bare tungsten(110) versus amorphous SiO2, OH coverage 4.1 nm⁻², initial uptake of HfCl4 after the inhibitor tris(dimethylamino)(methyl)silane (100 Pa; a layer with a one-molecule gap in each cell wherever it stays), precursor at 10 Pa by transition-state theory on rev-vdW-DF2//r2SCAN+rVV10 (no better than guessing on published processes) (remark: this method missed its lab check on sticking probabilities; first steps on ideal surfaces, not a film's selectivity; one patch of a glass that a learned potential made; the slab has a lower form; this approach missed its lab check on selectivity; uptake on SiO2 may be too high; uptake on W(110) may be too high) -> log10 of the uptake rate on W(110) over that on SiO2 (150 °C) 0.0, log10 of the uptake rate on W(110) over that on SiO2 (250 °C) 0.0, log10 of the uptake rate on W(110) over that on SiO2 (350 °C) 0.3